Calculated properties

SbOF$_{3}$ [P-1, No. 2] / r2SCAN+rVV10 / heat of formation: -2.15 eV per atom
Ca2Mn2Si2C [I4/mmm] / r2SCAN+rVV10 / heat of formation: -0.34 eV per atom